| compound | symmetry | system | theory | remark | result | observed |
|---|---|---|---|---|---|---|
| TaMo3S8 | P-6m2 | Br substituting for S (site 3 of 4), 1 in 24 | LDA | - | DOS near E_F (about ±0.4 eV) 0.326 states/eV per atom | - |
| MgCdSe2(11-20) | No. 166 | 3.9 Å film | PBE | - | IP 5.32 eV | - |
| SrSnS2 | P21/c | - | HSE06@PBE | - | calculated bandgap 1.83 eV | - |
| Pd2BC2 | I4/mmm | (110) surface, 4.1 Å film | PBE | - | surface energy γ 0.89 J/m^2 | - |
| CdPbSeTe | No. 160 | - | PBE | - | lattice constant a 4.364 Å; lattice constant c 21.29 Å | - |
| Pt8In2As | No. 123 | Ag-for-Pt substitution (site 3 of 3), 12.5% Ag | PBEsol | - | DOS near E_F (about ±0.4 eV) 0.289 states/eV per atom | - |
| hafnium titanate (HfTiO4) | No. 18 | - | PBE | - | calculated width of the largest electronic gap close to E_F 2.647 eV; calculated E_LUMO − E_HOMO 2.647 eV | HfTiO4 (orthorhombic, Pbcn): optical gap 3.42 eV (film, annealed, indirect allowed transition, XPS Hf:Ti 0.38:0.62, optical absorption) |
| BaMnO3 | P63mc | neutral Mn-on-Ba antisite, 30-atom cell | PBEsol | - | calculated E_LUMO − E_HOMO 0.000 eV | - |
| K2NbBiO6 | Fm-3m | Mo substituting for Nb, 1 in 4 | PBE | - | lattice constant a 8.279 Å; average nearest-neighbor distance at the 6-coordinate dopant site 1.930 Å; atomic volume change ΔΩ/Ω_0 1.115 % | - |
| Mg2Hg2ZnTe5 | No. 8 | neutral Mg interstitial, 30-atom cell, from the pure elements | PET-OMat-S (machine-learned potential) | - | formation enthalpy -0.39 eV | - |
| TiMoC | No. 119 | - | SevenNet-0 (machine-learned potential) | - | K_0 198 GPa | - |
| Lu2HgCd | No. 139 | - | PBE | - | DOS near E_F (about ±0.4 eV) 0.730 states/eV per atom | - |
| K3Mg2CdF9 | No. 164 | - | LDA | doubtful: it includes the strain energy of another functional's geometry | KMgF3–KCdF3 mixing energy (Pm-3m endmembers as reference) 0.851 meV per atom | - |
| Al2NP | P3m1 | (11-20) surface, 3.5 Å film | r2SCAN | - | electron affinity 2.89 eV | - |
| BaMgGe(100) | No. 129 | 4.6 Å film | PBE | - | IP 2.03 eV | - |
| TaMoN2 | No. 25 | O-for-N substitution (next to 2 Mo and 4 Ta), 12.5% O | PBE | - | DOS near E_F (about ±0.4 eV) 0.428 states/eV per atom | - |
| PtNi3Si4 | No. 146 | - | r2SCAN | - | DOS near E_F (about ±0.4 eV) 0.370 states/eV per atom | - |
| Ga2TeS | No. 160 | 2D sheet, 2 layers | rev-vdW-DF2 | doubtful | IP 5.69 eV | - |
| vacancy-ordered double perovskite cesium hexaiodoplatinate | - | - | PET-MAD-S 1.6 (machine-learned potential) | - | Voigt–Reuss–Hill shear modulus 6.03 GPa; Young's modulus (Voigt–Reuss–Hill average) 14.88 GPa; C11 15.19 GPa; C12 6.40 GPa; C44 7.45 GPa; Poisson's ratio ν_H in the Hill approximation 0.234 | - |
| HfTi2SnO8 | No. 156 | - | MACE-MPA-0 (machine-learned potential) | doubtful: the cell and its end members may not have kept one structure | HfTi3O8–HfSn3O8 mixing energy (P3m1 endmembers as reference) -17.62 meV per atom | - |
| Ge5SiN8 | Pm | In substituting for Ge (site 3 of 5), 10% In | PBEsol | doubtful: the moment doesn't fit the electron count, so bands are partly filled on this k-mesh | net spin magnetic moment per cell 0.705 Bohr magnetons; largest single-site spin moment (m_max) 0.102 Bohr magnetons | - |
| Sb2SeTe2 | Pm | sheet, 3 layers | MACE-MPA-0+D3(BJ) (machine-learned potential) | - | cleavage energy 0.46 J/m^2 | - |
| NaLuO2 | I41/amd | (001) surface, 10.1 Å film | WC | - | calculated lowest direct bandgap 3.033 eV | - |
| MgZnSiGeO6 | R3 | - | PBE | - | average electron effective mass 0.31 m_0 | - |
| SnGe5Si2 | No. 156 | - | LAK | - | DOS near E_F (about ±0.4 eV) 0.049 states/eV per atom | - |
| TaPbS2 | P63/mmc | Nb substituting for Ta, 25% Nb | PBEsol | doubtful: differences from other cells or methods may come from unequal k-meshes, smearings or other settings | lattice constant a 3.329 Å; lattice constant c 17.77 Å; atomic volume change ΔΩ/Ω_0 0.281 % | - |
| LiCo2GaO4 | C2/m | (010) surface, 5.7 Å film | r2SCAN+rVV10 | - | surface energy γ 1.32 J/m^2 | - |
| In2Al4NAs5 | No. 156 | - | r2SCAN | doubtful: the k-points may have missed a band edge, or a crossing of bands | calculated width of the largest electronic gap close to E_F 0.240 eV | - |
| NbTaMo2 | No. 139 | under -3% of biaxial strain in the (001) plane | PBEsol | - | DOS near E_F (about ±0.4 eV) 0.625 states/eV per atom | - |
| GeSi2C2Sn | No. 8 | Ga-for-Si substitution, 1 in 10 | r2SCAN+D3(BJ)-ATM | - | DOS near E_F (about ±0.4 eV) 0.133 states/eV per atom | - |
| GaAl5Sb2As4 | No. 25 | - | r2SCAN | - | calculated bandgap 1.32 eV | - |
| TiZr | - | (100) surface slab, about 8 Å thick ({11-20} on the underlying hexagonal axes), with V for the outermost Ti | RPBE | - | net magnetization 0.35 μB per atom | - |